Relaxed structures from a DFT study of a free-standing (101) film of 5 cation layers cut from tetragonal (P42/nmc) ZrO2; indexed on a 3.6 × 3.6 × 5.2 Å cell, with 4 × (O replaced by NH) on each face per 45 Å² cell

They can include metastable forms, forms that only their symmetry keeps from distorting, and reference structures, such as a clean host or a free molecule. Many lattices were held, and may come from another functional. Learned potentials proposed many of the starting structures, and made any amorphous part.

A film (8 H, 8 N, 32 O and 20 Zr atoms), relaxed in r2SCAN+rVV10:
68
Lattice="7.1895 0 0 3.5947 6.3247 0 0 0 30.3" pbc="T T F"
H 4.874 5.673 7.01
H 7.283 0.442 7.161
H 9.078 3.399 7.241
H 9.065 5.013 7.223
N 4.357 6.219 7.697
N 9.037 4.213 7.854
O 5.394 3.565 8.388
O 3.748 0.227 8.472
Zr 7.114 4.465 9.11
O 7.339 2.162 9.17
Zr 1.925 1.074 9.271
Zr 5.298 1.555 9.327
Zr 3.728 4.553 9.296
O 3.4 2.511 9.664
O 9.469 5.938 9.924
N 5.463 5.581 10.117
O 7.658 4.183 10.999
N 5.387 1.749 11.36
O 3.599 4.387 11.433
O 1.775 1.582 11.504
Zr 9.033 5.68 11.982
Zr 3.582 2.449 12.161
Zr 5.301 5.714 12.202
Zr 7.185 2.508 12.255
O 3.621 0.097 12.657
O 7.136 0.288 12.796
O 5.633 3.852 13.036
O 8.961 3.811 13.099
O 3.782 2.302 14.177
O 7.206 2.352 14.31
O 5.371 5.962 14.535
O 9.003 5.963 14.667
Zr 5.415 3.649 15.117
Zr 8.937 3.716 15.123
Zr 3.58 0.456 15.184
Zr 7.193 0.479 15.195
O 3.607 4.445 15.739
O 7.162 4.54 15.73
O 1.894 1.816 15.967
O 5.486 1.823 16.14
O 0.274 0.278 17.241
O 3.553 0.346 17.214
O 8.933 3.863 17.511
O 5.408 4.025 17.678
Zr 1.804 1.638 18.023
Zr 3.501 4.755 18.104
Zr 5.354 1.713 18.176
Zr 7.228 4.799 18.299
O 3.549 2.572 18.82
N 7.189 2.375 18.934
O 8.999 6.088 18.855
O 5.864 6.295 19.305
N 3.664 4.896 20.184
O 7.681 4.529 20.361
O 5.191 1.643 20.619
Zr 7.1 2.594 20.964
Zr 3.719 3.082 21.041
Zr 9.115 5.922 20.996
O 1.948 1.986 21.16
Zr 5.312 6.015 21.19
O 5.547 3.923 21.824
O 7.18 0.587 21.906
N 7.24 6.257 22.438
N 2.556 4.269 22.606
H 3.685 0.745 23.052
H 9.078 3.721 23.142
H 7.271 5.456 23.068
H 3.067 4.825 23.29

A film (8 H, 8 N, 32 O and 20 Zr atoms), relaxed in r2SCAN+rVV10:
68
Lattice="7.1895 0 0 3.5947 6.3247 0 0 0 30.1" pbc="T T F"
H 4.861 5.728 7.009
H 7.268 0.493 7.162
H 9.07 3.445 7.241
H 9.056 5.058 7.222
N 4.343 6.272 7.697
N 9.03 4.259 7.854
O 5.388 3.612 8.387
O 3.742 0.276 8.472
Zr 7.105 4.515 9.11
O 7.334 2.215 9.185
Zr 1.92 1.122 9.27
Zr 5.295 1.598 9.336
Zr 3.721 4.604 9.293
O 3.397 2.561 9.669
O 9.462 5.982 9.933
N 5.455 5.628 10.112
O 7.634 4.246 11.007
N 5.377 1.792 11.367
O 3.598 4.437 11.435
O 1.774 1.622 11.486
Zr 9.031 5.719 12.01
Zr 3.565 2.5 12.138
Zr 7.187 2.554 12.248
Zr 5.308 5.744 12.199
O 3.614 0.154 12.68
O 7.152 0.335 12.779
O 5.631 3.883 13.043
O 8.944 3.838 13.075
O 3.688 2.377 14.171
O 7.238 2.385 14.306
O 5.384 6.001 14.534
O 9.009 5.971 14.575
Zr 3.611 0.504 15.129
Zr 5.427 3.676 15.132
Zr 8.98 3.693 15.11
Zr 7.183 0.501 15.161
O 3.614 4.509 15.723
O 7.198 4.567 15.721
O 1.899 1.805 16.005
O 5.42 1.803 16.014
O 3.622 0.357 17.216
O 7.297 0.351 17.227
O 8.978 3.891 17.47
O 5.419 3.973 17.496
Zr 1.815 1.639 18.071
Zr 5.367 1.59 18.105
Zr 3.577 4.75 18.065
Zr 7.215 4.789 18.121
O 3.592 2.553 18.643
O 7.188 2.511 18.68
O 9.043 5.978 18.863
O 5.542 6.094 19.066
O 7.379 4.617 20.234
O 3.624 4.67 20.158
N 5.331 1.72 20.308
O 1.808 1.992 20.449
Zr 7.026 2.599 20.884
Zr 3.652 2.729 20.982
Zr 9.02 5.983 20.952
Zr 5.417 5.894 21.081
O 7.246 0.518 21.736
N 3.586 0.493 21.985
N 5.481 3.861 22.031
N 9.483 4.166 22.427
H 3.646 0.378 22.999
H 8.737 3.82 23.032
H 5.478 3.862 23.054
H 2.962 4.56 23.091
